{"formula": "In-Ga-Zn oxide (amorphous, 3:2:1 metal atomic ratio)", "case": "Ga atom (bonded to 5 O at 1.87 to 2.11 Å), quenched structure 7, no defects", "xc": "HSE06 on r²SCAN geometries", "remark": "such values missed their lab check; a learned potential made the glass", "quadrupole coupling C_Q of ⁷¹Ga [MHz]": -11.0}